Crystal & System & Method & Remark & Lower limit of log10 of the uptake rate on Cu(111) over that on fluorinated Al$_2$O$_3$ at 350 °C & Upper estimate of the decadic logarithm of the uptake-rate ratio of Cu(111) to fluorinated Al$_2$O$_3$ at 350 °C \\
\hline
bare Cu(111) versus amorphous Al2O3 with 7.2 F per nm² & initial uptake of tetrakis(tert-butoxo)hafnium with no inhibitor, precursor at 10 Pa & transition-state theory on r2SCAN+rVV10 (no better than guessing on published processes) & this method missed its lab check on sticking probabilities; first steps on ideal surfaces, not a film's selectivity; one patch of a glass that a learned potential made; the limits are for a further step that takes 1 s or no time; the slab has a lower form; this approach missed its lab check on selectivity; uptake on fluorinated Al2O3 may be too high & -3.9 & -0.2 \\